First-principles data

lanthanum scandium tantalum oxide LaScTa2O8 (space group C2, #5) by DFT-HSE06 → frequency of the lowest Γ-point optical mode (negative values denote imaginary frequencies) 84.82 1/cm